At the rev-vdW-DF2 level, Al(CH2CHCH2)–N(CH3)2 bond cleavage in adsorbed Al(CH2CHCH2)(N(CH3)2), leaving Al(CH2CHCH2)* and N(CH3)2*, on the Al/Ni-terminated (110) surface of NiAl (remark: the saddle has no imaginary mode on a rigid slab) shows an aluminum-nitrogen distance in the activated complex (bond being broken) of 4.03 Å, a net charge on the adsorbate at the saddle point (Bader partitioning) of 0.10 e and a ΔE_ZPE‡ for the forward reaction of -0.06 eV.
According to rev-vdW-DF2, the reaction Al(N(CH3)2)* → Al* + N(CH3)2* on Al/Rh-terminated RhAl(110) has an aluminum-nitrogen distance in the activated complex (bond being broken) of 2.66 Å, an absolute value of the transition-state imaginary frequency, frozen slab of 190 cm⁻¹, a net charge on the adsorbate at the saddle point (Bader partitioning) of 0.36 e and a ΔE_ZPE‡ for the forward reaction of -0.04 eV.